Compound  Space group  Functional  Mean atomic volume [Å³/atom]
BiInN2Ti4  P-6m2  DFT (r2SCAN)  15.0